Compound & Space group & Functional & Result \\
\hline
CrZnAsO6 & P4_2nm & r2SCAN+U & average Bader volume of Zn 8.0 Å^3; average Bader volume of Cr 6.5 Å^3; average Bader volume of As 5.9 Å^3; average Bader volume of O 11.0 Å^3 \\
Zn2Cr2O7 & Cm & r2SCAN+U & effective mass mn* for electrons 8° away from [10−1] 2.8 mₑ; effective mass mn* for electrons 7° away from [101] 6.1 mₑ; me*[010] 15 mₑ \\
Sn3GaRh & C2/m & r²SCAN & Rh 4d projected DOS at the Fermi level (states/eV per Rh atom) 0.27; Ga 4s projected DOS at the Fermi level (states/eV per Ga atom) 0.085; Ga 4p projected DOS at the Fermi level (states/eV per Ga atom) 0.22; Sn 5s projected DOS at the Fermi level (states/eV per Sn atom) 0.057; Sn 5p projected DOS at the Fermi level (states/eV per Sn atom) 0.30 \\
LaCa & P-3m1 & r²SCAN & ratio of absorption cross-section to particle volume for a small sphere suspended in water at wavelengths of 400 to 700 nm 26 μm²/μm³; ratio of absorption cross-section to particle volume for a small sphere suspended in water at wavelengths of 700 to 1350 nm 5.8 μm²/μm³ \\
Ni4GdP2 & P4_2/mnm & r²SCAN & Gd 5d projected DOS at the Fermi level (states/eV per Gd atom) 0.51; Gd 4f projected DOS at the Fermi level (states/eV per Gd atom) 0.037; Ni 3d projected DOS at the Fermi level (states/eV per Ni atom) 0.88; P 3p projected DOS at the Fermi level (states/eV per P atom) 0.40 \\
ZnNiCoFe & F-43m & r²SCAN & ΔHf -0.16 eV per atom \\
KLaN4H8 & C2/c & r2SCAN shifted to the HSE06 gap & energy at which direct absorption first reaches 1 per micrometre 4.36 eV; calculated absorption threshold measured from the band-gap energy 0.34 eV; energy at which direct absorption first reaches 10 per micrometre 5.41 eV; direct absorption coefficient at 589 nm 0.00 per μm; ideal solar conversion efficiency of a 0.5 micron thick PV cell without phonon-assisted absorption 0.0 % \\
AlZnMgSc & Pmmm & r²SCAN & DOS at the Fermi level 0.34 per eV per atom \\
Sc6Se2S3 & C2/m & r²SCAN & DOS at the Fermi level 0.47 per eV per atom \\
ordered NiGa0.25Al0.75 & P4/mmm & r²SCAN & elastic constant C11 223 GPa; elastic constant C12 156 GPa; elastic constant C13 154 GPa; elastic constant C33 226 GPa; elastic constant C44 125 GPa; elastic constant C66 127 GPa \\
PbRhIO6 & P312 & r2SCAN shifted to the HSE06 gap & calculated absorption threshold measured from the band-gap energy 0.53 eV; energy at which direct absorption first reaches 10 per micrometre 3.17 eV; direct absorption coefficient at 589 nm 0.00 per μm; ideal solar conversion efficiency of a 0.5 micron thick PV cell without phonon-assisted absorption 3.7 % \\
SnAg4P10 & R3m & r²SCAN & DOS at the Fermi level 0.018 per eV per atom \\
C12H24Cl2N4NiO18Sr2 & P-1 & r2SCAN+U+rVV10 & average Bader volume of Sr 16.6 Å^3; average Bader volume of Ni 9.0 Å^3; average Bader volume of C 7.4 Å^3; average Bader volume of O 17.1 Å^3; average Bader volume of N 13.7 Å^3; average Bader volume of H 2.7 Å^3 \\
PtNiLa3 & C2/m & r²SCAN & Vzz at the Ni nucleus 5.98 ×10²¹ V/m²; asymmetry parameter η of the Ni EFG tensor 0.80; Ni quadrupolar coupling magnitude 23.4 MHz; max. NQR freq. (Ni) 12.9 MHz \\
GaRh2Sr & R-3m & r²SCAN & ⟨q_Bader⟩(Sr) 1.30 e; ⟨q_Bader⟩(Rh) -0.80 e; ⟨q_Bader⟩(Ga) 0.29 e \\
BaRh2AsP & Cmcm & r²SCAN & free-carrier plasma frequency 2.92 eV; rms band velocity at the Fermi level 4.06 ×10⁵ m/s; ρλ 25.5 ×10⁻¹⁶ Ω m²; ωp,min 2.61 eV; maximum plasma frequency 3.21 eV; ρλ product along the best axis 21.1 ×10⁻¹⁶ Ω m² \\